Computed values

Crystal & Symmetry & Theory & Wave-like tunneling fraction of the lattice thermal conductivity at room temperature calculated with r2SCAN [%] & Anisotropy factor κ$_{lat}$(max)/κ$_{lat}$(min) at room temperature from the BTE with the r2SCAN meta-GGA & Smallest principal value of the lattice thermal conductivity tensor at room temperature from the Boltzmann transport equation with r²SCAN [W/m·K] & Average frequency-normalised phonon broadening at room temperature at the r2SCAN level [%] & r2SCAN BTE lattice thermal conductivity at room temperature, averaged over x, y and z [W/m·K] \\
\hline
monoclinic Ga$_{2}$S$_{3}$ & Cc & Boltzmann equation in r2SCAN & 1.19 & 1.70 & 6.29 & 1.0 & 7.90 \\